DFT-r2SCAN predicts that LaLuCu2O2Te2 (space group P4mm, tetragonal) has a mean electron effective mass of 1.30 m_e.
rVV10 gives Ni5BiTe2 (space group I4/mmm, tetragonal) a formation energy of 0.0 eV/atom.
PBEsol+SOC gives LaBiRuAlO6 (space group R3) (at 6 GPa) a net magnetic moment of 0.1 μB/atom.
DFT-PBEsol gives Hf2N2Se (space group P63/mmc, hexagonal) (+0.75% biaxial strain in the (0001) plane) a lowest optical phonon at the zone centre (negative if imaginary) of 52.97 cm⁻¹.